Computed values

With r2SCAN, we obtain for tetragonal Li2 O1 P1 Y1 (space group P4/mmm, tetragonal) an electron effective mass in the ab plane of 0.059 mₑ and an electron effective mass along c of 9.6 mₑ.

Calculations on rhombohedral Dy1 Na4 Sc3 Te8 (space group R-3m, rhombohedral) with r2SCAN+rVV10 yield an electron effective mass in the ab plane of 0.57 mₑ and an electron effective mass along c of 1.1 mₑ.

Calculations on orthorhombic Cs2 F5 Sb1 (space group Cmcm, orthorhombic) with r2SCAN yield an effective electron mass in the a direction of 1.1 mₑ, an electron effective mass along c of 1.2 mₑ and a me* along b of 2.5 mₑ.

Calculations on CdMnI4 (space group C2/m) with r2SCAN+U+rVV10 yield a me* at 4° from c of 0.37 mₑ, a me* along b of 0.54 mₑ and a CB effective mass me* at 4° from the a* direction of 2.4 mₑ.

Calculations on SrCuIrO6 (space group C2) with r2SCAN yield a me* along b of 6.4 mₑ, an electron mass 8° off the a-axis of 7.7 mₑ and an electron mass 8° off the ab-plane normal of 21 mₑ.

With r2SCAN+U, we obtain for trigonal F6 Ni2 Ra1 (space group P-31m, trigonal) an electron effective mass in the ab plane of 28 mₑ and an electron effective mass along c of 19 mₑ.

Calculations on orthorhombic Au1 Cl1 F3 P1 (space group Pnma, orthorhombic) with r2SCAN+rVV10 yield a me* along b of 0.53 mₑ, an electron effective mass along c of 0.93 mₑ and an effective electron mass in the a direction of 2.6 mₑ.

With r2SCAN+rVV10, we obtain for rhombohedral Cs1 Np1 Te2 (space group R-3m, rhombohedral) an electron effective mass in the ab plane of 0.37 mₑ and an electron effective mass along c of 0.68 mₑ.

Calculations on orthorhombic Cr1 Cs1 H6 Na2 (space group Pnnm, orthorhombic) with r2SCAN yield an effective electron mass in the a direction of 0.72 mₑ, a me* along b of 0.79 mₑ and an electron effective mass along c of 0.79 mₑ.

Calculations on anhydrous copper nitroprusside (CuFe(NO)(CN)5) with r2SCAN yield an electron effective mass in the ab plane of 41 mₑ.

With r2SCAN+rVV10, we obtain for monoclinic As1 Br6 Na3 (space group P21/c, monoclinic) a me* along b of 0.73 mₑ, a CB effective mass me* at 14° from the a* direction of 1.6 mₑ and a me* at 14° from c of 4.4 mₑ.

Calculations on orthorhombic Mn1 O9 P3 Rb1 (space group Pnma, orthorhombic) with r2SCAN+U yield a me* along b of 0.53 mₑ, an electron effective mass along c of 0.54 mₑ and an effective electron mass in the a direction of 0.57 mₑ.

Calculations on triclinic Cr1 O8 P2 Sr1 (space group P-1, triclinic) with r2SCAN+U yield an electron mass 16° off the [110] direction of 18 mₑ and an electron mass 15° off the [1−1−1] direction of 31 mₑ.

Calculations on triclinic C15H17NO4 (space group P-1, triclinic) with r2SCAN+rVV10 yield an electron mass 2° off the a-axis of 2.8 mₑ and an electron mass 2° off the ab-plane normal of 15 mₑ.

With r2SCAN, we obtain for orthorhombic Be1 Cd2 O3 (space group Cmc21, orthorhombic) an effective electron mass in the a direction of 0.25 mₑ, a me* along b of 0.25 mₑ and an electron effective mass along c of 0.32 mₑ.

With r2SCAN+rVV10, we obtain for Cu2ZrS3 (space group P21/m) a me* along b of 0.48 mₑ, a me* at 16° from c of 0.85 mₑ and a CB effective mass me* at 16° from the a* direction of 7.2 mₑ.